First-principles data

According to HSE06//r2SCAN+rVV10, Si(100)-(2×1), with one OH and one H on each dimer, and every OH on the same side of the row (remark: a thin slab's edges, which may be those of its other face) has a valence band maximum relative to vacuum of -5.16 eV and a conduction band minimum relative to the vacuum level of -3.42 eV.

According to r2SCAN+rVV10, fluorinated α-Al2O3(0001), with 5.1 terminal F and 5.1 bridging F per nm² (remark: a thin slab's edges, which may be those of its other face) has a valence band maximum relative to vacuum of -10.26 eV and a conduction band minimum relative to the vacuum level of -3.73 eV.